α-quartz SiO2(0001) with 9.7 F per nm², etch step (*O)SiF3 + CF4(g) → *OCF3 + SiF4(g) (CF4 breaking the last Si-O back bond; once the site has reacted with 1 HF), 1.44 nm² cell | r2SCAN+rVV10 | change in surface-normal dipole per cell at the TS vs. the pre-reaction surface (outward positive): 0.17 e Å | Δμ per cell along the outward normal (final minus initial surface, any gaseous product removed): 0.02 e Å
Ge(110), with one H on each top Ge atom, etch step (*Ge)(*GeH)2Ge(OH) + H2O(g) + H2O(g) → (*Ge)(*GeH)Ge(OH)2 + *GeH2 + H2O(g) (H2O breaking the Ge-Ge chain bond, with a second H2O as the proton's relay), 1.36 nm² cell | r2SCAN+rVV10 | change in surface-normal dipole per cell at the TS vs. the pre-reaction surface (outward positive): 0.28 e Å | Δμ per cell along the outward normal (final minus initial surface, any gaseous product removed): 0.06 e Å
otherwise clean Si(001)-2×1, reaction SnCl3* → SnCl2* + Cl* (decomposition of an adsorbed fragment; the group's Cl moves to a surface Si atom that is three or more bonds from its site, and its Sn atom bonds to a surface Si atom that is three or more bonds from its site) at neighbouring atoms of two dimers in one row (Si-SnCl3 and Si-Cl), 2.36 nm² cell | r2SCAN+rVV10 (remark: the surface rearranged as it relaxed) | out-of-plane dipole moment change per cell from the starting surface to the transition state (outward positive): 0.01 e Å | Hirshfeld charge Q_Hirsh (reacting Sn, TS): 0.38 e | Hirshfeld charge Q_Hirsh (reacting Cl, TS): -0.15 e
H-terminated Si0.5Ge0.5(100)-(2×1) with one H per dimer atom, etch step (*Ge)2(*GeH)SiF + HF(g) + H2O(g) → (*Ge)(*GeH)SiF2 + *GeH + H2O(g) (HF breaking the Si-Ge back bond, with H2O as the proton's relay), at the Si atom initially bonded to one F (1.61 Å) and three Ge (2.38, 2.39, 2.45 Å), 2.39 Å bond cleaved, 1.22 nm² surface cell | r2SCAN+rVV10 (remark: one random arrangement of the alloy; the saddle covers only a later part of the step) | change in surface-normal dipole per cell at the TS vs. the pre-reaction surface (outward positive): 0.24 e Å | net charge on the reacting Ge atom at the transition state from Hirshfeld population analysis: -0.09 e | net charge on the reacting Si atom at the transition state from Hirshfeld population analysis: 0.28 e | net charge on the reacting F atom at the transition state from Hirshfeld population analysis: -0.16 e | net charge on the reacting O atom at the transition state from Hirshfeld population analysis: -0.09 e
β-Si3N4(0001) slab with 6.0 NH2 and 6.0 NH surface sites per nm², reaction N-ZrCl2(NH2)* + NH3 → N-ZrCl(NH2)2* + HCl (co-reactant's ligand exchange; following N-H* + ZrCl4 → N-ZrCl3* + HCl and then N-ZrCl3* + NH3 → N-ZrCl2(NH2)* + HCl; the grafted Zr is bonded to one N and three NH2 of the surface), computational cell spanning 1.50 nm^2 | r2SCAN+rVV10 | Δμ_z per cell (z outward, surface after the step minus surface before, any gaseous product removed): 0.30 e Å